Simulation summary

| Compound | Case | Method | Remark | Reactive adsorption energy from the gas (negative if exothermic) [eV] |
|---|---|---|---|---|
| O2 adsorbed on GaN(0001), with H on three in four of the top Ga atoms | coverage 0.95 per nm², reacted: O2H (with H from the surface, on Ga) | RPBE-D3//r2SCAN+rVV10 | not checked against measurements; the slab has an unscreened polarization field; other products may be lower | -1.99 |